O2 adsorbed at the bare (010) face of α-MoO3, intact molecule, surface coverage 0.77 nm^-2 by r2SCAN+rVV10 => shortest nonbonded O···Mo distance between adsorbate O and surface Mo 3.67 Å, largest O-O bond length change upon adsorption -0.001 Å